Simulation summary

Formula, Case, Functional, Remark, Result
bare GaAs(110), "C atom (bonded to 3 H and C; 2.9 Å above the adsorbate-free surface's top heavy atom; one of 2 alike) of intact adsorbed AlEt3, coverage 0.74 per nm²", r2SCAN+rVV10, "partly dissociated, with a bond stretched by over 18%", shortest bond length C-H 1.09 Å; longest bond length C-H 1.10 Å; bond length C-C 1.53 Å
clean (111) surface of platinum, "C atom (in C6H18HfN3; bonded to 3 H and N; one of 6 alike) of the adsorbed product of the step Hf(NMe2)4 → Hf(NMe2)3* + NMe2*, θ = 0.94 nm⁻²", r2SCAN+rVV10, the program warned about the relaxation's electronic state; the product may have lower forms, shortest bond length C-H 1.09 Å; longest bond length C-H 1.10 Å; bond length C-N 1.45 Å; height above the adsorbate-free surface's top heavy atom 5.0 Å
clean (100) surface of copper, "C atom (bonded to 3 H and N; one of 2 alike) of intact adsorbed SiMe3(NMe2), θ = 0.99 nm⁻²", r2SCAN+rVV10, -, shortest bond length C-H 1.09 Å; longest bond length C-H 1.10 Å; bond length C-N 1.48 Å; height above the adsorbate-free surface's top heavy atom 2.8 Å
"amorphous Si2N2O terminated with 1.7 NH2, 3.4 OH and 3.4 NH per nm²", "C atom (bonded to 2 H and 2 C; one of 2 alike) of intact adsorbed butanal, θ = 0.85 nm⁻²", r2SCAN+rVV10, "one small patch, and a learned potential made the glass; the surface is metastable, as it has a lower form", shortest bond length C-H 1.09 Å; longest bond length C-H 1.10 Å; bond length C-C 1.52 Å; height above the adsorbate-free surface's top heavy atom 1.8 Å
pristine (010) facet of Pnma NiSi (smallest lattice constant b), "C atom (in C2H6N; bonded to 3 H and N; one of 2 alike) of reacted Ta(NMe2)5 (split into C8H24N4Ta (on Ni and Si) and C2H6N (on Ni and Si)), θ = 0.44 nm⁻²", r2SCAN+rVV10, "the thin slab distorts; the surface is metastable, as it has a lower form; other products may be lower", shortest bond length C-H 1.09 Å; longest bond length C-H 1.10 Å; bond length C-N 1.46 Å; height above the adsorbate-free surface's top heavy atom 2.4 Å
bare Rh(111), "C atom (in C2H5N; bonded to 3 H and N) of the adsorbed product of the step NMe2* → MeN=CH2* + H* (earlier: NMe2 is adsorbed alone), coverage 1.01 per nm²", r2SCAN+rVV10, the product may have lower forms, shortest bond length C-H 1.09 Å; longest bond length C-H 1.10 Å; bond length C-N 1.46 Å; height above the adsorbate-free surface's top heavy atom 2.8 Å
fluorinated monoclinic HfO2(001) surface with 7.6 bridging F atoms per nm², "C atom (bonded to 2 H and 2 C; one of 2 alike) of intact adsorbed Ru(EtCp)2, θ = 0.95 nm⁻²", r2SCAN+rVV10, "one of several forms of this termination; the surface is metastable, as it has a lower form", shortest bond length C-H 1.09 Å; longest bond length C-H 1.10 Å; shortest bond length C-C 1.49 Å; longest bond length C-C 1.52 Å; height above the adsorbate-free surface's top heavy atom 3.1 Å
clean (0001) surface of β-Si3N4, "C atom (bonded to 3 H and N; C-N 1.49 Å; one of 6 alike) of intact adsorbed Ti(NMe2)4, θ = 0.67 nm⁻²", r2SCAN+rVV10, "the surface is metastable, as it has a lower form; at best metastable, as a reacted form is lower", shortest bond length C-H 1.09 Å; longest bond length C-H 1.10 Å; height above the adsorbate-free surface's top heavy atom 1.9 Å